DFT results

a-In–Ga–Zn–O with cation ratio In:Ga:Zn = 1:1:4, Zn atom (bonded to 4 O; to 5 O without the defect; 2.42 Å from the defect) at an O vacancy (charge 0; the missing O was bonded to 2 In and 2 Zn; nearest metals In at 1.8 Å, In at 2.2 Å, Zn at 2.4 Å, Zn at 3.0 Å and Zn at 3.4 Å)
functional: r2SCAN
remark: such values missed their lab check; a learned potential made the glass; it may ionize in a larger cell; the sign means little, as η is near 1
quadrupole coupling C_Q of ⁶⁷Zn: -13.7 MHz
field-gradient asymmetry η: 0.91

a-InGaZnO4 (cooling rate 270 K/ps), Zn atom (bonded to 4 O at 1.90 to 2.05 Å), defect-free quenched configuration #2
functional: HSE06 on r²SCAN geometries
remark: such values missed their lab check; a learned potential made the glass
quadrupole coupling C_Q of ⁶⁷Zn: -20.3 MHz